DFT results

Crystal; System; Method; Remark; Polarization switching barrier [meV per formula unit]; ΔE between final and initial polarization states, E_final − E_initial, with dopants kept on their original sites [meV per formula unit]; P_s along c (ΔP/2) [μC/cm2]
Be-doped polar orthorhombic HfO₂ (Pca2₁) with Be on 3.12% of cation sites and charge-compensating vacancies on 1.56% of O sites; (111) film at +2% biaxial strain, one quasi-random Hf31BeO63 cell, uniform polarization reversal with oxygen crossing the cation planes, through Pbcm; DFT (LDA); not checked against measurements; 189.9; 17.4; 74.9
polar Pca2₁ Hf₀.₅Zr₀.₅O₂ with cation-site Al and anion-site F fractions of 6.25% and 3.12% respectively; stress-free, one quasi-random Hf15Zr15Al2O62F2 cell, uniform polarization reversal through the tetragonal structure; DFT-r2SCAN; "not checked against measurements; the tetragonal structure is distorted"; 56.6; 25.9; 45.1